Calculated properties

[r²SCAN] Mg2Rh2Ge (space group C2/m, #12): density of states N(E) averaged over approximately EF ± 0.4 eV = 0.402 states/eV per atom
[mBEEF] IrAl5 (space group Pmmm, #47): V/N = 14.7 Å3/atom
[LAK] NiSi (space group P4/nmm): calculated Eg = 0.00 eV; vs measured: NiSi (Pnma): band gap = 0 eV (metallic, no gap)
[HSE12s] Mg2YAg3 (space group P4/mmm, #123): V/N = 20.6 Å3/atom
[HSE06] MgScS2 (space group R-3m, #166): density of states N(E) averaged over approximately EF ± 0.2 eV = 0.333 states/eV per atom, mean Fermi speed = 5.766 10⁵ m/s, shear modulus (VRH average) = 59.02 GPa, E_VRH = 145.8 GPa, elastic stiffness coefficient c11 = 169.2 GPa, elastic stiffness coefficient c12 = 49.84 GPa
[SevenNet-l3i5 (machine-learned potential)] NaAuHPS4 (space group P1, #1): formation enthalpy = -0.41 eV per atom
[r²SCAN] ZrGeO4 (space group Cmmm), -0.75% biaxial strain in the (010) plane: calculated minimum direct band gap = 2.033 eV
[AM05] InAlN2 (space group I-42d), -0.5% uniaxial strain along [001]: V/N = 12.7 Å3/atom
[r²SCAN] ordered Si0.5Sn0.5 (space group P63mc, #186), +2% (0001) biaxial strain: lowest zone-center optical phonon frequency (negative if imaginary) = 30.41 cm⁻¹
[GGA-PBEsol] PbMgO2 (space group Pnma, #62), under 8 GPa pressure: static εr = 22.7
[r²SCAN] ordered Cd2Se0.5S0.5Po (space group I-4, #82): V/N = 32.2 Å3/atom
[GGA-PBEsol] SrPt2In2 (space group I4/mmm, #139): density of states N(E) averaged over approximately EF ± 0.2 eV = 0.503 states/eV per atom, shear modulus (VRH average) = 21.91 GPa, E_VRH = 60.93 GPa, elastic stiffness coefficient c11 = 108.4 GPa, elastic stiffness coefficient c12 = 73.76 GPa, elastic stiffness coefficient c13 = 86.85 GPa
[PET-OMAD-S (machine-learned potential)] ordered Ge0.25Si0.75 (space group R3m, #160): V/N = 20.6 Å3/atom
[LDA] Sn2CuIn (space group P4/mmm, #123): formation enthalpy = 0.22 eV per atom
[HSE06] Au2CdGeS3Se (space group Cm, #8): formation enthalpy = -0.28 eV per atom
[mBEEF] Ba3SrNb2O9 (space group P-3m1, #164), ε_[11-20] = +1%, uniaxial: calculated Eg = 3.43 eV